DFT results

Task: estimate the ωB97M-V with measured sublimation enthalpies result for the reaction MoCp(CO)2(NO)(g) + 4 H2O(g) → Mo(s) + 7 CO(g) + 13/2 H2(g) + 1/2 N2(g) (remark: this method missed its lab check).
Answer: reaction enthalpy at 298 K 3.70 eV